MS2 predicts that Mo₄Se₅Te₃ (space group Pm, #6) (remark: doubtful: it includes the strain energy of another functional's geometry) has an energy of formation of -0.53 eV/atom.

SCAN gives In2Sc4AlN7 (space group Imm2) (remark: doubtful: it includes the strain energy of another functional's geometry) an energy of formation of -1.37 eV/atom.

DFT (PBE) gives Pr₂Cr₂Co₁₅ (space group C2/m, #12) an energy of formation of 0.02 eV/atom.

rVV10 predicts that Mn₂PBr (space group P3m1, #156) has an energy of formation of -0.18 eV/atom.

DFT (PBEsol) gives HfMo₂Cr (space group P2/m, #10) an energy of formation of 0.12 eV/atom.

PBE+D3(BJ) gives SbScSe₂Te (space group R3m, #160) an energy of formation of -0.82 eV/atom.

DFT (r2SCAN) predicts that Cs2AuMnCl6 (space group P-3m1) (remark: doubtful: it includes the strain energy of another functional's geometry) has an energy of formation of -1.50 eV/atom.

PET-OMat-S (machine-learned potential) predicts that LaRhSn₃ (space group I4mm, #107) has an energy of formation of -0.66 eV/atom.

optB88-vdW gives HfSnS₄ (space group C2/m, #12) (remark: doubtful: it includes the strain energy of another functional's geometry) an energy of formation of -1.08 eV/atom.

rev-vdW-DF2 predicts that PbSiCSn (space group P3m1, #156) has an energy of formation of 0.37 eV/atom.

SevenNet-0 (machine-learned potential) predicts that Sr₂ZrGeO₆ (space group C2/m, #12) has an energy of formation of -2.78 eV/atom.

DFT (PBEsol) gives SnZrMoSe₆ (space group P3m1, #156) (remark: doubtful: it includes the strain energy of another functional's geometry) an energy of formation of -0.64 eV/atom.

PET-OMat-S (machine-learned potential) predicts that Nb3Ru2Al7 (space group Fmmm) has an energy of formation of -0.26 eV/atom.

DFT (PBE) gives MoTiC₂ (space group P3̄m1, #164) an energy of formation of -0.25 eV/atom.

DFT (r2SCAN) gives AsGe₂BiSe₅ (space group P3m1, #156) (remark: doubtful: it includes the strain energy of another functional's geometry) an energy of formation of -0.17 eV/atom.

DFT (PBEsol) predicts that VMoO5 (space group Amm2) (remark: doubtful: it includes the strain energy of another functional's geometry) has an energy of formation of -2.14 eV/atom.

DFT (PBEsol) gives CaPbSn₂O₆ (space group P4/mmm, #123) an energy of formation of -1.83 eV/atom.

When SiO2 (alpha, P3121) is measured, the formation enthalpy is -910.94 kJ/mol, or -3.1471 eV/atom (298 K). DFT (LDA) gives SiO2 (space group P213) an energy of formation of -3.00 eV/atom.

r²SCAN+rVV10 gives GaBAs₂ (space group P6̄m2, #187) an energy of formation of 0.56 eV/atom.

When SrTiO3 (Pm-3m) is measured, the formation enthalpy is -1672.4 kJ/mol, or -3.4666 eV/atom (298 K). DFT (PBEsol) gives antiferrodistortive SrTiO₃ (remark: doubtful: it includes the strain energy of another functional's geometry) an energy of formation of -3.23 eV/atom.

DFT (LDA) predicts that Sn2ZnO3 (space group C2/m) has an energy of formation of -1.36 eV/atom.

DFT (PBE) predicts that WMo₃S₈ (space group P6̄m2, #187) (remark: doubtful: it includes the strain energy of another functional's geometry) has an energy of formation of -0.93 eV/atom.

DFT (LDA) gives Ga₅AlSbAs₅ (space group Pm, #6) (remark: doubtful: it includes the strain energy of another functional's geometry) an energy of formation of -0.26 eV/atom.

DFT (PBEsol) gives Sr2In3As3 (space group P4mm) an energy of formation of -0.48 eV/atom.